Q: What does r²SCAN+rVV10 give for a free-standing (100) film of 6 cation layers cut from antipolar orthorhombic (Pbca) HfO2 (indexed on a 10.0 × 5.2 × 5.0 Å cell, with 2 H2O taken up on each face per 26 Å² cell) (remark: not checked against measurements)?
A: The mean cation q_Bader (cation layer 1 from the surface, two-face average) is 2.66 e, the mean cation q_Bader (cation layer 2 from the surface, two-face average) is 2.66 e and the mean cation q_Bader (cation layer 3 from the surface, two-face average) is 2.66 e.